Relaxed structures from a DFT study of interstitial H in amorphous In-Sn oxide (In:Sn = 5:1)

They can include metastable forms and reference structures, such as a clean host or a free molecule. Learned potentials proposed many of the starting structures, and made any amorphous part.

A periodic cell (HIn50O95Sn10, charge +1), relaxed in r2SCAN:
156
Lattice="12.6309 0 0 0 12.6309 0 0 0 12.6309" pbc="T T T"
In 4.742 7.85 0.013
O 0.099 1.427 0.081
In 8.429 1.743 0.106
In 10.1 11.422 0.079
In 5.13 1.716 0.31
O 8.353 10.327 0.349
O 3.089 1.866 0.617
O 4.441 11.402 0.583
O 6.766 0.595 0.707
O 1.712 4.217 0.734
In 6.487 11.116 0.845
O 11.925 11.226 0.928
O 2.869 8.796 0.973
O 7.965 3.536 1.092
In 8.321 8.291 1.121
O 10.421 8.443 1.115
O 6.201 8.842 1.122
O 9.738 0.61 1.439
O 7.5 6.267 1.352
In 3.758 4.24 1.521
O 4.389 6.379 1.531
In 11.429 1.875 1.607
In 9.43 5.093 1.602
O 0.562 6.491 1.581
O 1.56 11.951 1.876
O 11.143 3.851 2.116
In 3.209 10.592 2.065
In 2.476 7.122 2.155
O 5.046 2.791 2.375
In 2.549 1.198 2.464
In 0.498 4.502 2.612
In 11.675 7.716 2.637
O 0.744 2.222 2.731
Sn 12.361 11.176 2.849
In 6.05 7.151 2.853
O 10.38 6.258 3.043
O 7.21 11.542 3.041
O 0.31 9.297 3.057
O 2.544 4.833 3.206
O 8.055 8.143 3.232
O 3.99 12.495 3.165
In 6.686 3.653 3.429
In 9.18 0.225 3.609
O 8.542 4.644 3.56
O 10.502 11.203 3.609
O 10.924 1.635 3.803
O 7.52 1.689 3.806
O 5.497 8.928 3.83
O 5.421 5.438 3.885
In 5.869 0.241 4.039
O 3.011 7.428 4.105
O 2.717 10.082 4.083
In 7.324 9.833 4.21
In 10.2 3.679 4.383
O 0.2 6.8 4.353
O 0.471 12.28 4.402
H 10.256 9.438 4.519
In 9.04 6.718 4.56
Sn 0.246 1.776 4.664
O 12.453 3.862 4.675
O 2.362 1.554 4.822
Sn 3.511 5.552 4.859
O 10.452 8.544 4.88
In 1.301 8.572 4.872
In 2.808 11.975 4.96
In 4.345 8.977 5.495
O 4.782 11.301 5.521
O 6.988 3.816 5.559
O 8.366 0.19 5.674
O 7.34 6.988 5.74
O 5.554 1.303 5.796
O 10.36 5.491 5.761
Sn 12.503 5.541 5.922
Sn 7.545 2.006 6.093
O 9.496 2.737 6.102
O 4.273 4.16 6.099
O 8.09 10.05 6.06
O 1.894 5.592 6.188
O 4.486 6.774 6.226
O 0.156 9.71 6.205
In 3.658 2.269 6.443
In 12.345 11.77 6.407
O 12.281 1.257 6.502
In 6.122 5.416 6.467
O 2.605 8.728 6.675
O 1.98 11.969 6.846
Sn 11.019 8.832 6.861
O 10.591 10.849 7.067
O 12.219 7.133 7.174
In 7.508 8.474 7.24
O 5.534 9.28 7.239
In 8.651 11.692 7.369
O 11.939 4.338 7.54
O 9.455 7.698 7.505
In 5.018 11.858 7.491
In 10.814 2.389 7.638
In 2.811 6.822 7.678
O 1.996 2.621 7.831
In 9.88 5.614 7.857
O 3.976 0.96 8.07
O 7.329 2.111 8.073
In 1.829 10.202 8.058
O 7.514 5.462 8.282
O 6.827 12.048 8.373
O 10.013 0.598 8.622
In 1.343 0.781 8.592
O 0.248 11.596 8.599
O 11.668 9.011 8.813
O 9.622 3.754 9.021
In 0.857 3.919 8.997
O 1.416 5.921 9.039
O 4.37 6.797 9.044
O 3.813 10.782 8.964
In 4.857 8.851 9.148
O 8.951 10.522 9.105
Sn 12.626 7.323 9.222
O 12.194 2.054 9.342
O 1.756 8.511 9.271
Sn 7.44 3.578 9.37
O 7.002 8.553 9.383
In 11.026 10.868 9.433
O 5.366 3.837 9.491
In 4.007 2.164 9.748
O 10.851 6.34 9.727
In 7.362 6.659 10.117
In 7.042 0.268 10.229
Sn 10.668 1.167 10.443
O 2.708 3.72 10.41
In 4.101 5.313 10.543
O 2.109 0.973 10.571
Sn 8.161 9.791 10.767
O 4.964 0.689 10.948
O 7.338 2.227 10.903
In 10.484 4.495 10.902
O 8.082 4.866 10.923
O 0.041 4.242 11.016
O 11.618 12.162 11.046
O 4.218 9.148 11.106
O 6.539 10.967 11.116
In 4.018 11.377 11.102
O 10.264 9.81 11.209
O 9.019 0.113 11.305
O 0.125 7.629 11.325
In 2.087 8.695 11.399
O 5.75 6.386 11.455
O 8.432 7.887 11.526
O 1.99 10.775 11.454
O 10.251 2.574 11.803
O 2.789 6.644 11.778
In 10.643 7.768 11.765
In 1.556 2.646 11.884
In 0.87 5.778 12.17
In 0.775 12.152 12.295
O 4.927 3.848 12.4
O 10.508 5.774 12.529
In 6.754 4.839 12.603

A periodic cell (HIn50O95Sn10, charge +1), relaxed in HSE06:
156
Lattice="12.6309 0 0 0 12.6309 0 0 0 12.6309" pbc="T T T"
In 6.805 4.937 0.03
In 8.374 1.773 0.138
In 4.762 7.857 0.054
In 10.069 11.472 0.08
O 0.151 1.429 0.202
O 8.338 10.364 0.344
O 4.411 11.372 0.529
O 3.242 1.98 0.693
O 1.741 4.193 0.772
In 6.456 11.143 0.804
O 6.585 0.735 0.86
O 11.891 11.268 0.908
O 2.911 8.745 1.007
O 8.045 3.611 1.056
O 10.434 8.445 1.127
O 6.207 8.877 1.137
In 8.341 8.358 1.196
O 9.727 0.665 1.41
O 7.539 6.33 1.418
O 4.459 6.338 1.549
In 11.431 1.901 1.64
In 3.814 4.099 1.591
In 9.48 5.129 1.619
O 0.614 6.456 1.612
O 1.546 11.887 1.818
In 3.212 10.562 2.058
O 11.183 3.882 2.151
In 2.553 7.048 2.155
In 2.492 1.074 2.372
O 5.186 2.813 2.624
In 0.565 4.462 2.64
In 11.734 7.697 2.607
O 0.807 2.216 2.772
Sn 12.36 11.176 2.816
In 6.064 7.219 2.894
O 7.147 11.651 2.929
O 10.357 6.351 3.031
O 0.269 9.305 3.066
O 3.993 12.498 3.132
O 2.616 4.799 3.226
In 5.934 0.804 3.26
O 8.013 8.284 3.295
In 6.767 3.821 3.539
In 9.255 0.261 3.622
O 8.606 4.73 3.601
O 10.508 11.231 3.558
O 7.794 1.849 3.718
O 10.984 1.658 3.801
O 5.438 8.948 3.872
O 5.462 5.531 3.972
O 2.65 10.097 4.039
O 3.003 7.398 4.118
In 7.167 10.027 4.194
In 10.229 3.691 4.388
O 0.198 6.804 4.384
O 0.447 12.279 4.377
In 9.059 6.802 4.566
H 10.216 9.427 4.568
Sn 0.285 1.755 4.682
O 12.485 3.854 4.688
O 2.383 1.49 4.844
Sn 3.516 5.554 4.897
In 1.303 8.578 4.851
O 10.431 8.553 4.946
In 2.852 11.945 4.982
O 5.71 1.269 5.345
O 6.982 3.804 5.631
In 4.333 8.934 5.567
O 8.529 0.227 5.671
O 4.605 11.101 5.682
O 10.382 5.513 5.777
O 7.381 6.969 5.781
Sn 12.511 5.532 5.94
Sn 7.576 1.961 6.02
O 7.984 10.096 6.041
In 3.962 2.154 6.112
O 9.497 2.782 6.088
O 4.259 4.132 6.104
O 1.896 5.572 6.208
O 0.159 9.678 6.226
O 4.472 6.737 6.29
In 12.364 11.741 6.392
O 12.291 1.241 6.514
In 6.133 5.434 6.484
O 2.574 8.667 6.682
Sn 11.042 8.806 6.895
O 1.912 11.932 6.861
O 10.606 10.821 7.079
O 12.22 7.105 7.205
In 7.519 8.488 7.227
O 5.535 9.184 7.318
In 8.677 11.674 7.336
O 11.987 4.279 7.529
O 9.449 7.717 7.532
In 5.012 11.711 7.541
In 10.792 2.394 7.608
In 2.778 6.792 7.716
O 4.25 1.006 7.794
In 9.833 5.614 7.843
O 7.289 2.13 8.023
In 1.814 10.157 8.036
O 2.101 2.484 8.162
O 7.501 5.47 8.305
O 6.845 12.033 8.301
O 9.917 0.649 8.587
O 0.208 11.523 8.64
In 1.154 0.731 8.72
O 11.638 8.956 8.854
O 9.584 3.752 9.01
In 0.829 3.879 9.039
O 3.777 10.732 8.997
O 1.394 5.869 9.066
O 4.306 6.768 9.102
Sn 12.606 7.271 9.243
In 4.87 8.783 9.211
O 8.945 10.586 9.153
O 12.104 2.036 9.346
O 1.717 8.473 9.27
In 3.934 2.248 9.399
Sn 7.401 3.573 9.354
O 7.031 8.552 9.416
O 5.35 3.857 9.472
In 11.014 10.811 9.464
O 10.838 6.278 9.691
In 7.021 0.253 10.126
In 7.396 6.663 10.142
Sn 10.538 1.173 10.401
O 2.79 3.652 10.539
In 4.117 5.295 10.608
O 4.824 0.674 10.707
O 1.902 0.799 10.73
Sn 8.159 9.795 10.789
O 7.16 2.19 10.94
In 10.481 4.487 10.888
O 8.036 4.836 10.912
O 0.048 4.204 11.043
O 11.514 12.204 11.034
O 4.207 9.121 11.131
O 6.556 11.009 11.115
In 3.899 11.352 11.093
O 10.253 9.812 11.237
O 8.918 0.163 11.324
O 0.104 7.561 11.335
In 2.084 8.627 11.395
O 5.766 6.412 11.468
O 1.919 10.678 11.49
O 8.438 7.902 11.56
O 10.179 2.577 11.746
O 2.777 6.612 11.807
In 10.637 7.777 11.801
In 1.599 2.602 11.942
In 0.884 5.729 12.198
In 0.712 12.151 12.208
In 5.151 1.789 12.468
O 5.015 3.902 12.488
O 10.492 5.771 12.506

A periodic cell (In50O95Sn10), relaxed in r2SCAN:
155
Lattice="12.6309 0 0 0 12.6309 0 0 0 12.6309" pbc="T T T"
In 4.681 7.853 0.01
In 8.389 1.711 0.088
In 10.096 11.397 0.068
In 5.029 1.66 0.27
O 8.34 10.296 0.33
O 2.981 1.547 0.499
O 4.437 11.371 0.553
O 6.705 0.584 0.694
O 1.761 4.172 0.746
In 6.476 11.093 0.834
O 2.791 8.85 0.94
O 11.929 11.135 0.883
O 7.871 3.475 1.113
In 8.248 8.236 1.089
O 6.162 8.827 1.112
O 10.343 8.363 1.217
O 7.431 6.212 1.33
O 9.72 0.597 1.399
In 11.445 1.822 1.608
In 3.772 4.378 1.609
In 9.381 5.053 1.619
O 0.503 6.459 1.568
O 4.27 6.479 1.562
O 1.514 11.972 1.9
In 3.163 10.653 2.034
O 11.117 3.79 2.05
In 2.323 7.243 2.167
O 4.752 2.656 2.418
In 2.744 1.399 2.542
In 0.435 4.521 2.596
O 0.774 2.196 2.712
Sn 12.38 11.159 2.815
In 6.009 7.107 2.867
In 11.43 7.809 2.951
O 7.247 11.448 3.034
O 10.425 6.069 3.109
O 0.294 9.258 3.059
O 8.049 7.988 3.195
O 3.985 12.452 3.172
O 2.468 4.76 3.263
In 6.61 3.55 3.408
O 8.477 4.562 3.547
O 10.522 11.273 3.512
In 9.158 0.214 3.568
O 5.306 5.297 3.705
O 7.457 1.623 3.754
O 10.924 1.613 3.78
O 5.604 8.888 3.887
In 5.882 0.062 4.104
O 3.001 7.406 4.093
O 2.72 10.046 4.057
In 7.525 9.721 4.181
In 10.18 3.646 4.352
O 0.209 6.768 4.368
O 0.469 12.248 4.418
Sn 0.244 1.745 4.633
In 9.027 6.62 4.614
O 12.425 3.83 4.656
O 2.368 1.546 4.825
Sn 3.462 5.515 4.852
O 10.355 8.318 4.869
In 1.295 8.555 4.882
In 2.757 11.948 4.935
O 6.933 3.779 5.535
In 4.346 8.966 5.462
O 4.738 11.272 5.527
O 8.27 0.123 5.63
O 5.535 1.282 5.744
O 7.279 6.893 5.737
O 10.325 5.36 5.807
Sn 12.474 5.493 5.924
O 9.47 2.631 6.044
Sn 7.507 1.968 6.068
O 4.247 4.138 6.107
O 8.021 10.007 6.105
O 1.87 5.561 6.198
O 4.467 6.733 6.186
O 0.118 9.67 6.186
In 3.674 2.228 6.432
In 12.286 11.73 6.373
O 12.289 1.239 6.494
In 6.073 5.344 6.531
O 2.601 8.711 6.663
Sn 10.93 8.773 6.733
O 1.955 11.948 6.836
O 10.542 10.809 7.025
O 12.144 7.064 7.17
In 7.441 8.397 7.226
O 5.486 9.245 7.246
In 8.63 11.662 7.358
O 11.961 4.27 7.541
O 9.382 7.659 7.546
In 4.994 11.788 7.501
In 10.783 2.381 7.612
In 2.779 6.804 7.663
O 2.049 2.604 7.888
In 9.864 5.608 7.877
O 4.013 0.921 8.03
O 7.274 2.103 8.043
In 1.786 10.182 8.032
O 7.43 5.431 8.299
O 6.81 12.022 8.356
In 1.255 0.768 8.542
O 9.964 0.604 8.589
O 0.193 11.567 8.559
O 11.61 8.967 8.723
O 9.577 3.749 8.988
In 0.846 3.9 9.02
O 1.386 5.915 9.036
O 4.346 6.769 9.018
O 3.773 10.748 8.959
O 8.94 10.541 9.139
Sn 12.571 7.306 9.204
In 4.824 8.826 9.157
O 12.155 2.035 9.326
O 1.701 8.506 9.26
Sn 7.396 3.547 9.362
O 6.971 8.529 9.388
In 11.018 10.79 9.428
O 5.315 3.802 9.511
In 3.912 2.131 9.697
O 10.833 6.288 9.726
In 7.328 6.637 10.129
In 7.01 0.232 10.217
Sn 10.641 1.12 10.422
O 2.675 3.723 10.438
O 2.078 0.983 10.488
In 4.062 5.302 10.532
Sn 8.151 9.761 10.771
O 4.929 0.663 10.898
O 7.298 2.193 10.886
In 10.466 4.466 10.892
O 8.035 4.83 10.911
O 0.02 4.226 11.041
O 11.596 12.117 11.022
O 4.168 9.137 11.098
O 6.518 10.932 11.106
In 3.979 11.37 11.085
O 10.267 9.742 11.223
O 8.987 0.075 11.297
O 0.094 7.597 11.318
In 2.027 8.702 11.387
O 1.952 10.788 11.421
O 5.702 6.361 11.463
O 8.411 7.855 11.527
O 10.177 2.55 11.738
O 2.77 6.654 11.752
In 1.556 2.607 11.906
In 10.649 7.738 11.871
In 0.889 5.748 12.187
In 0.775 12.154 12.335
O 4.876 3.818 12.491
O 10.397 5.735 12.523
O 0.01 1.416 12.626
In 6.721 4.788 12.579

A periodic cell (HIn50O95Sn10, charge -1), relaxed in r2SCAN:
156
Lattice="12.6309 0 0 0 12.6309 0 0 0 12.6309" pbc="T T T"
O 0.108 1.317 0.015
In 8.403 1.712 0.049
In 10.102 11.352 0.065
O 8.329 10.278 0.334
In 5.119 1.689 0.354
O 3.064 1.826 0.616
O 6.756 0.551 0.697
O 1.65 4.172 0.68
O 4.481 11.287 0.655
O 11.929 10.8 0.81
O 2.8 8.761 0.94
O 7.939 3.501 1.021
O 6.169 8.763 1.018
In 6.519 11.069 0.994
In 8.229 8.199 1.084
O 10.312 8.329 1.144
O 9.678 0.593 1.366
O 7.445 6.204 1.366
In 3.683 4.22 1.459
O 4.3 6.341 1.492
In 11.435 1.808 1.564
In 9.39 5.023 1.575
O 0.475 6.455 1.574
O 1.63 11.77 1.85
O 11.138 3.79 1.988
In 2.395 7.093 2.122
In 3.417 10.388 2.248
H 11.975 0.193 2.297
O 5.017 2.85 2.309
In 2.503 1.034 2.414
In 0.442 4.447 2.579
O 0.762 2.204 2.735
In 11.57 7.691 2.705
Sn 12.291 11.179 2.773
In 5.928 7.314 2.866
O 10.345 6.142 3.046
O 0.141 9.3 3.148
O 7.348 11.43 3.104
O 2.479 4.813 3.161
O 7.941 8.175 3.222
O 4.009 12.434 3.224
In 6.588 3.66 3.428
O 4.985 9.094 3.429
In 9.068 0.358 3.497
O 8.477 4.572 3.534
O 10.266 11.197 3.491
O 7.387 1.669 3.814
O 10.807 1.694 3.832
O 5.363 5.515 3.853
O 2.856 7.396 4.086
In 8.698 9.925 4.154
O 2.55 10.089 4.183
In 5.92 12.536 4.229
In 10.126 3.664 4.419
O 0.095 6.797 4.379
In 8.956 6.659 4.519
O 0.383 12.21 4.459
Sn 0.168 1.719 4.631
O 12.386 3.836 4.646
O 2.292 1.503 4.823
Sn 3.438 5.549 4.806
O 10.183 8.466 4.888
In 1.211 8.562 4.901
In 2.7 11.981 4.976
In 4.318 9.028 5.385
O 6.878 3.794 5.543
O 4.658 11.265 5.585
O 8.297 0.183 5.654
O 7.256 6.936 5.689
O 5.494 1.201 5.837
O 10.278 5.442 5.762
Sn 12.433 5.499 5.91
O 4.205 4.133 6.018
O 7.926 10.129 6.042
Sn 7.455 1.987 6.071
O 9.388 2.744 6.137
O 1.827 5.567 6.16
O 4.407 6.766 6.167
O 0.064 9.66 6.246
In 3.584 2.258 6.417
In 6.031 5.408 6.444
In 12.268 11.728 6.435
O 12.184 1.225 6.474
O 2.578 8.732 6.673
Sn 10.893 8.774 6.78
O 1.939 11.969 6.898
O 10.489 10.812 7.026
In 7.425 8.473 7.12
O 12.1 7.077 7.159
O 5.455 9.182 7.168
In 8.574 11.695 7.373
O 11.876 4.299 7.528
In 4.933 11.914 7.518
In 10.752 2.364 7.627
In 2.749 6.823 7.627
O 9.33 7.678 7.555
O 1.871 2.62 7.712
In 9.803 5.6 7.843
O 7.245 2.085 8.05
O 3.889 0.998 8.079
In 1.797 10.191 8.07
O 7.428 5.419 8.248
O 6.75 12.028 8.385
O 9.959 0.583 8.606
In 1.318 0.772 8.552
O 0.173 11.575 8.597
O 11.552 8.96 8.759
O 9.556 3.735 8.996
In 0.819 3.901 8.963
O 1.349 5.917 8.986
O 4.314 6.762 8.991
O 3.799 10.759 8.964
In 4.812 8.824 9.093
O 8.884 10.579 9.147
Sn 12.546 7.306 9.191
O 12.157 2.012 9.322
Sn 7.381 3.544 9.345
O 1.663 8.504 9.269
O 6.948 8.541 9.336
In 10.969 10.803 9.423
O 5.31 3.803 9.466
O 10.793 6.297 9.707
In 3.989 2.125 9.804
In 7.296 6.635 10.058
In 7.013 0.2 10.258
Sn 10.664 1.097 10.427
O 2.649 3.717 10.364
O 2.135 1.027 10.479
In 4.04 5.292 10.498
Sn 8.097 9.742 10.759
O 7.299 2.181 10.868
In 10.435 4.452 10.865
O 8.01 4.841 10.888
O 4.942 0.633 10.986
O 12.619 4.211 10.976
O 4.163 9.077 11.061
O 6.479 10.913 11.117
O 11.585 12.083 11.056
O 10.202 9.729 11.184
In 4.079 11.281 11.169
O 8.997 0.062 11.288
O 0.058 7.598 11.304
O 5.691 6.349 11.409
In 2.021 8.683 11.394
O 1.996 10.772 11.37
O 8.367 7.83 11.49
O 2.713 6.611 11.73
O 10.235 2.526 11.752
In 1.52 2.587 11.842
In 10.585 7.722 11.776
In 0.796 5.745 12.151
O 4.878 3.805 12.342
In 0.737 11.981 12.394
O 10.449 5.724 12.493
In 6.694 4.821 12.588
In 4.661 7.789 12.608

A periodic cell (HIn50O95Sn10, charge -1), relaxed in HSE06:
156
Lattice="12.6309 0 0 0 12.6309 0 0 0 12.6309" pbc="T T T"
In 8.416 1.722 0.026
O 0.162 1.301 0.061
In 10.074 11.364 0.052
In 5.143 1.724 0.342
O 8.322 10.273 0.344
O 3.097 1.82 0.63
O 6.759 0.557 0.652
O 1.687 4.163 0.675
O 4.501 11.243 0.68
O 11.88 10.829 0.831
O 7.982 3.513 0.972
O 2.805 8.749 0.95
O 6.174 8.736 1.038
In 6.532 11.081 1.011
In 8.239 8.191 1.083
O 10.32 8.291 1.121
O 9.682 0.616 1.365
O 7.467 6.202 1.367
In 3.714 4.228 1.464
O 4.301 6.342 1.485
In 11.445 1.801 1.569
In 9.419 5.01 1.57
O 0.506 6.431 1.573
O 11.195 3.792 1.937
O 1.61 11.731 1.851
In 2.416 7.082 2.122
H 11.987 0.198 2.332
O 5.077 2.889 2.286
In 3.411 10.368 2.264
In 2.468 0.979 2.371
In 0.481 4.407 2.566
In 11.605 7.657 2.656
O 0.784 2.182 2.76
Sn 12.251 11.176 2.792
In 5.938 7.329 2.864
O 10.338 6.16 3.033
O 7.31 11.443 3.115
O 2.499 4.806 3.157
O 7.948 8.194 3.22
O 0.096 9.302 3.157
O 3.974 12.435 3.239
In 6.614 3.671 3.431
In 9.065 0.376 3.504
O 8.513 4.546 3.516
O 4.959 9.074 3.453
O 10.229 11.209 3.493
O 7.399 1.668 3.815
O 10.814 1.711 3.826
O 5.371 5.541 3.85
O 2.824 7.384 4.088
In 8.679 9.935 4.175
O 2.538 10.092 4.195
In 5.892 12.549 4.228
In 10.135 3.666 4.442
O 0.069 6.822 4.398
In 8.981 6.676 4.513
O 0.351 12.197 4.473
Sn 0.165 1.708 4.642
O 12.388 3.839 4.638
Sn 3.442 5.553 4.8
O 2.264 1.481 4.874
O 10.143 8.485 4.935
In 1.193 8.569 4.898
In 2.682 11.98 4.995
In 4.302 9.037 5.401
O 6.886 3.795 5.523
O 4.637 11.278 5.612
O 8.307 0.193 5.667
O 7.287 6.926 5.685
O 5.501 1.217 5.806
O 10.282 5.444 5.768
Sn 12.435 5.504 5.908
O 4.202 4.122 5.982
Sn 7.456 1.989 6.057
O 9.392 2.736 6.13
O 1.826 5.572 6.145
O 7.918 10.137 6.061
O 4.406 6.745 6.166
O 0.05 9.652 6.253
In 3.576 2.262 6.411
In 6.043 5.409 6.407
O 12.172 1.219 6.475
In 12.261 11.719 6.453
O 2.568 8.723 6.68
Sn 10.887 8.77 6.796
O 1.92 11.962 6.914
O 10.488 10.806 7.048
In 7.426 8.464 7.106
O 12.078 7.067 7.17
O 5.453 9.142 7.163
In 8.575 11.702 7.382
O 11.901 4.292 7.514
In 4.938 11.923 7.536
In 10.747 2.384 7.622
In 2.754 6.813 7.611
O 9.322 7.68 7.576
O 1.889 2.615 7.756
In 9.817 5.621 7.845
O 7.234 2.136 8.015
O 3.924 1.015 8.055
In 1.807 10.194 8.074
O 7.384 5.427 8.246
O 6.753 12.058 8.389
O 9.934 0.617 8.59
In 1.27 0.782 8.557
O 0.164 11.568 8.607
O 11.538 8.944 8.769
O 9.553 3.779 8.978
In 0.826 3.909 8.967
O 1.346 5.927 8.963
O 4.276 6.782 9.005
O 3.811 10.75 8.967
In 4.818 8.823 9.095
Sn 12.552 7.306 9.194
O 8.89 10.612 9.173
O 12.135 2.012 9.313
Sn 7.361 3.556 9.334
O 1.633 8.533 9.286
O 6.95 8.544 9.331
In 10.973 10.779 9.438
O 5.296 3.788 9.486
O 10.812 6.295 9.705
In 3.968 2.119 9.786
In 7.283 6.639 10.05
In 6.996 0.19 10.277
Sn 10.642 1.083 10.396
O 2.659 3.728 10.383
O 2.127 1.052 10.452
In 4.054 5.291 10.496
O 7.317 2.168 10.833
In 10.454 4.443 10.848
Sn 8.097 9.736 10.754
O 7.979 4.844 10.861
O 4.922 0.626 10.986
O 0.004 4.217 10.974
O 4.166 9.079 11.065
O 6.491 10.904 11.114
O 11.573 12.091 11.05
O 10.193 9.721 11.191
In 4.084 11.271 11.198
O 8.996 0.062 11.291
O 0.062 7.577 11.307
O 5.688 6.358 11.407
In 2.029 8.678 11.39
O 2.004 10.77 11.413
O 8.361 7.837 11.477
O 10.242 2.514 11.703
O 2.718 6.618 11.72
In 1.546 2.574 11.85
In 10.581 7.703 11.758
In 0.834 5.733 12.142
O 4.909 3.82 12.355
In 0.705 11.951 12.409
O 10.406 5.712 12.462
In 6.718 4.84 12.584
In 4.668 7.794 12.611

A periodic cell (HIn50O95Sn10, charge +1), relaxed in r2SCAN:
156
Lattice="12.6309 0 0 0 12.6309 0 0 0 12.6309" pbc="T T T"
In 8.391 1.739 0.097
In 10.119 11.414 0.053
In 5.028 1.658 0.315
O 8.372 10.325 0.339
O 2.97 1.594 0.513
O 4.476 11.427 0.543
O 6.724 0.617 0.729
O 1.758 4.23 0.74
In 6.513 11.131 0.804
O 2.834 8.884 0.926
O 11.916 11.416 0.978
O 7.858 3.5 1.114
In 8.275 8.271 1.096
O 6.186 8.876 1.086
O 10.381 8.437 1.181
O 7.436 6.247 1.322
O 9.679 0.599 1.465
O 4.283 6.5 1.541
In 11.428 1.821 1.607
In 3.779 4.399 1.605
In 9.365 5.056 1.618
O 0.503 6.497 1.578
O 1.615 11.972 1.879
In 3.267 10.658 2.043
O 11.105 3.799 2.093
In 2.349 7.279 2.142
O 4.745 2.674 2.436
In 2.755 1.438 2.56
In 0.445 4.517 2.586
O 0.759 2.197 2.708
In 6.018 7.115 2.847
In 11.522 7.758 2.828
Sn 12.567 11.156 2.801
O 0.348 9.241 2.999
O 10.372 6.138 3.082
O 7.273 11.509 3.071
O 8.017 8.065 3.198
O 4.01 12.485 3.182
O 2.468 4.75 3.261
In 6.603 3.596 3.418
O 8.471 4.576 3.547
In 9.094 0.27 3.573
O 10.572 11.185 3.573
O 5.297 5.322 3.693
O 10.896 1.577 3.784
O 7.394 1.663 3.803
O 5.497 8.912 3.81
O 2.699 10.078 4.045
In 5.868 0.119 4.132
O 2.981 7.413 4.084
H 10.394 10.348 4.062
In 7.363 9.754 4.197
In 10.167 3.682 4.363
O 0.197 6.778 4.353
O 0.459 12.27 4.4
Sn 0.23 1.772 4.629
In 9.07 6.754 4.612
O 12.41 3.843 4.658
O 2.361 1.56 4.819
Sn 3.454 5.526 4.843
O 10.414 8.504 4.78
In 1.297 8.551 4.882
In 2.782 11.965 4.93
In 4.34 8.963 5.473
O 4.757 11.266 5.531
O 8.312 0.173 5.637
O 6.903 3.792 5.553
O 7.283 6.944 5.695
O 10.332 5.434 5.773
O 5.521 1.232 5.875
Sn 12.474 5.518 5.919
Sn 7.506 2.002 6.102
O 9.461 2.696 6.074
O 4.252 4.158 6.094
O 0.141 9.727 6.141
O 8.046 10.034 6.067
O 1.867 5.581 6.193
O 4.461 6.747 6.169
In 12.336 11.779 6.412
O 12.264 1.265 6.473
In 3.612 2.286 6.459
In 6.088 5.395 6.518
O 2.598 8.732 6.664
Sn 10.971 8.822 6.704
O 1.981 11.987 6.824
O 10.563 10.858 6.987
O 12.189 7.123 7.141
In 7.48 8.423 7.216
O 5.523 9.202 7.209
In 8.641 11.676 7.347
O 9.424 7.676 7.446
O 11.915 4.332 7.548
In 4.999 11.954 7.467
In 10.788 2.391 7.628
In 2.781 6.827 7.659
O 1.937 2.661 7.796
In 9.883 5.623 7.863
In 1.842 10.228 8.038
O 3.902 0.993 8.097
O 7.287 2.115 8.078
O 7.461 5.47 8.289
O 6.817 12.041 8.347
O 9.995 0.616 8.625
In 1.327 0.814 8.573
O 0.242 11.613 8.573
O 11.613 9.018 8.7
O 3.826 10.804 8.923
O 9.589 3.774 9.007
In 0.83 3.946 9.008
O 1.382 5.957 9.033
O 4.354 6.812 9.005
In 4.86 8.873 9.124
O 8.965 10.566 9.121
Sn 12.576 7.359 9.189
O 12.173 2.073 9.336
O 1.708 8.552 9.255
Sn 7.426 3.584 9.372
O 7.006 8.561 9.377
In 11.041 10.848 9.418
O 5.348 3.855 9.529
O 10.83 6.344 9.724
In 3.992 2.185 9.779
In 7.332 6.667 10.13
In 7.058 0.268 10.198
O 2.687 3.753 10.404
O 2.084 1.017 10.541
Sn 10.683 1.161 10.455
In 4.054 5.358 10.515
Sn 8.176 9.787 10.757
O 4.969 0.683 10.916
O 7.322 2.221 10.888
In 10.468 4.503 10.903
O 8.049 4.869 10.921
O 0.025 4.273 11.034
O 11.631 12.14 11.038
O 4.195 9.171 11.069
O 6.561 10.974 11.1
In 4.015 11.39 11.071
O 10.289 9.782 11.211
O 9.021 0.113 11.319
O 0.099 7.647 11.308
In 2.049 8.742 11.371
O 1.979 10.827 11.422
O 5.703 6.386 11.457
O 8.425 7.887 11.525
O 2.768 6.694 11.748
O 10.189 2.584 11.775
In 10.645 7.757 11.835
In 1.556 2.676 11.905
In 0.878 5.803 12.178
In 0.842 12.253 12.303
O 4.878 3.818 12.496
O 10.421 5.764 12.542
O 0.006 1.486 12.614
In 6.711 4.811 12.574
In 4.707 7.894 12.627
